DFT results

Crystal, Case, Functional, Remark, Result
3-layer stack of InSe in AbbA BccB AbbA stacking, "sites lettered from the bottom, anions in capitals", r2SCAN+rVV10, not checked against measurements, mean electrostatic potential at layer 2's atoms minus layer 1's (from the bottom) 10.7 mV; electron transfer upward from layer 1 to layer 2 0.24 ×10¹² cm⁻²; mean electrostatic potential at layer 3's atoms minus layer 2's (from the bottom) -10.7 mV; electron transfer upward from layer 2 to layer 3 -0.24 ×10¹² cm⁻²
5-layer stack of BN in Ab Bc Ca Bc Ca stacking, "sites lettered from the bottom, anions in capitals", LDA, not checked against measurements, mean electrostatic potential at layer 2's atoms minus layer 1's (from the bottom) 163.4 mV; mean electrostatic potential at layer 3's atoms minus layer 2's (from the bottom) 141.9 mV; mean electrostatic potential at layer 4's atoms minus layer 3's (from the bottom) -136.7 mV; mean electrostatic potential at layer 5's atoms minus layer 4's (from the bottom) 126.3 mV
4-layer stack of H-MoTe2 in AbA CaC AbA BaB stacking, "sites lettered from the bottom, anions in capitals", HSE06 on r2SCAN+rVV10 geometries, not checked against measurements, mean electrostatic potential at layer 2's atoms minus layer 1's (from the bottom) 57.2 mV; mean electrostatic potential at layer 3's atoms minus layer 2's (from the bottom) -49.5 mV; mean electrostatic potential at layer 4's atoms minus layer 3's (from the bottom) -9.3 mV
AbA BaB AbA BaB AbA-stacked 5-layer MoS2, "sites lettered from the bottom, anions in capitals", r2SCAN+rVV10, not checked against measurements, mean electrostatic potential at layer 2's atoms minus layer 1's (from the bottom) 7.5 mV; electron transfer upward from layer 1 to layer 2 -0.07 ×10¹² cm⁻²; mean electrostatic potential at layer 3's atoms minus layer 2's (from the bottom) 0.2 mV; electron transfer upward from layer 2 to layer 3 0.00 ×10¹² cm⁻²; mean electrostatic potential at layer 4's atoms minus layer 3's (from the bottom) -0.2 mV; electron transfer upward from layer 3 to layer 4 0.00 ×10¹² cm⁻²
5-layer stack of WSe2 in AbA CaC AbA BcB CaC stacking, "sites lettered from the bottom, anions in capitals", r2SCAN+rVV10, not checked against measurements, mean electrostatic potential at layer 2's atoms minus layer 1's (from the bottom) 53.9 mV; electron transfer upward from layer 1 to layer 2 -1.53 ×10¹² cm⁻²; mean electrostatic potential at layer 3's atoms minus layer 2's (from the bottom) -47.9 mV; electron transfer upward from layer 2 to layer 3 1.47 ×10¹² cm⁻²; mean electrostatic potential at layer 4's atoms minus layer 3's (from the bottom) -49.3 mV; electron transfer upward from layer 3 to layer 4 1.45 ×10¹² cm⁻²
a 5-layer stack of WS2 in AbA CaC AcA CbC BcB stacking, "sites lettered from the bottom, anions in capitals", r2SCAN+rVV10, not checked against measurements, mean electrostatic potential at layer 2's atoms minus layer 1's (from the bottom) 60.8 mV; electron transfer upward from layer 1 to layer 2 -1.72 ×10¹² cm⁻²; mean electrostatic potential at layer 3's atoms minus layer 2's (from the bottom) 0.3 mV; electron transfer upward from layer 2 to layer 3 0.00 ×10¹² cm⁻²; mean electrostatic potential at layer 4's atoms minus layer 3's (from the bottom) -55.5 mV; electron transfer upward from layer 3 to layer 4 1.70 ×10¹² cm⁻²
3-layer stack of GaS in AbbA CaaC AbbA stacking, "sites lettered from the bottom, anions in capitals", HSE06 on r2SCAN+rVV10 geometries, not checked against measurements, mean electrostatic potential at layer 2's atoms minus layer 1's (from the bottom) 13.6 mV; mean electrostatic potential at layer 3's atoms minus layer 2's (from the bottom) -13.6 mV
"stack of α-In2Se3 (fourfold side down), α-In2Se3 (fourfold side up) and α-In2Se3 (fourfold side down) (bottom to top) in AbBcA CbAaC BcCaB stacking", "sites lettered from the bottom, anions in capitals", r2SCAN+rVV10, not checked against measurements, mean electrostatic potential at layer 2's atoms minus layer 1's (from the bottom) -12.8 mV; electron transfer upward from layer 1 to layer 2 0.69 ×10¹² cm⁻²; mean electrostatic potential at layer 3's atoms minus layer 2's (from the bottom) -12.5 mV; electron transfer upward from layer 2 to layer 3 -0.28 ×10¹² cm⁻²
a 6-layer stack of MoSe2 in AbA BcB AbA BcB AbA BcB stacking, "sites lettered from the bottom, anions in capitals", LDA, not checked against measurements, mean electrostatic potential at layer 2's atoms minus layer 1's (from the bottom) -50.3 mV; mean electrostatic potential at layer 3's atoms minus layer 2's (from the bottom) 61.4 mV; mean electrostatic potential at layer 4's atoms minus layer 3's (from the bottom) -61.7 mV; mean electrostatic potential at layer 5's atoms minus layer 4's (from the bottom) 62.0 mV; mean electrostatic potential at layer 6's atoms minus layer 5's (from the bottom) -78.6 mV
4-layer stack of MoSi2N4 in AbBcBbA BcCaCcB CaAbAaC AbBcBbA stacking, "sites lettered from the bottom, anions in capitals", LDA, not checked against measurements, mean electrostatic potential at layer 2's atoms minus layer 1's (from the bottom) 136.8 mV; mean electrostatic potential at layer 3's atoms minus layer 2's (from the bottom) 136.4 mV; mean electrostatic potential at layer 4's atoms minus layer 3's (from the bottom) 131.2 mV
4-layer stack of GaSe in AbbA BccB AbbA BccB stacking, "sites lettered from the bottom, anions in capitals", optB86b-vdW, not checked against measurements, mean electrostatic potential at layer 2's atoms minus layer 1's (from the bottom) -13.5 mV; mean electrostatic potential at layer 3's atoms minus layer 2's (from the bottom) 25.5 mV; mean electrostatic potential at layer 4's atoms minus layer 3's (from the bottom) -36.0 mV